| Compound | Space group | Case | Functional | Result | experimental value |
|---|---|---|---|---|---|
| K₄Cu₂(O₂)(OH)₆·10H₂O | P-1 | - | r²SCAN+rVV10 | maximum local magnetic moment 0.62 μ_B; spontaneous magnetization 0.00 T; energy change from FM to the most stable non-FM ordering -22.8 meV per magnetic atom | - |
| GaMn₄V₃ | Im-3m | - | r2SCAN meta-GGA | maximum local magnetic moment 2.95 μ_B; spontaneous magnetization 0.43 T; absolute spin polarisation at the Fermi level 94 % | - |
| Ni₉CoY₂ | Pmma | - | r2SCAN meta-GGA | density 7.95 g/cm³; decomposition energy ΔEd (compound minus competing phases) 10 meV per atom; energy of cohesion 4.84 eV atom⁻¹; DOS at the Fermi level 0.77 per eV per atom | - |
| hexagonal LiI | - | - | r2SCAN meta-GGA | density 3.37 g/cm³; decomposition energy ΔEd (compound minus competing phases) -951 meV per atom; energy of cohesion 2.81 eV atom⁻¹ | LiI (Fm-3m): cohesive energy = 128.5 kcal/mol; LiI (cubic, Fm-3m): density = 4.08 g/cm³ |
| Tc₂TiMn₃O₉ | Cc | - | r²SCAN+U | density 5.59 g/cm³; decomposition energy ΔEd (compound minus competing phases) 30 meV per atom | - |
| In₂Mg₂BaN₄ | P6₃/mmc | - | r2SCAN meta-GGA | heat of formation -0.43 eV atom⁻¹ | - |
| AgPt₄Mn | P4/mmm | double counting: fixed, bands: r2scan, kelvin: 600 | r²SCAN+DMFT at 600 K with a fixed double counting, paramagnetic | DMFT-calculated electronic gap of the paramagnet 0.0 eV; largest screened local moment along one axis from paramagnetic DMFT 3.90 μ_B; largest instantaneous local magnetic moment along one axis from DMFT 4.02 μ_B | - |
| FeGeVO₅ | C2/c | - | r²SCAN+U | average volume per atom 11.9 Å3/atom | - |
| MgSi | P2₁/m | - | r2SCAN meta-GGA | total magnetic moment per atom 0.00 Bohr magnetons per atom | - |
| MnO | I-4m2 | - | r²SCAN+U | modulus of rigidity 27 GPa; modulus of elasticity 75 GPa | MnO (cubic, Fm-3m): Young's modulus = 173 GPa (polycrystal, 293 K); MnO (rock salt, Fm-3m): shear modulus = 68.9 GPa (303 K, Hill average of single-crystal constants, resonance) |
| V₂AsSe | P-6m2 | - | r²SCAN+rVV10 | total magnetic moment per atom 0.00 Bohr magnetons per atom | - |
| FeBi₂Te₅ | Pm | - | r²SCAN+rVV10 | heat of formation -0.12 eV atom⁻¹ | - |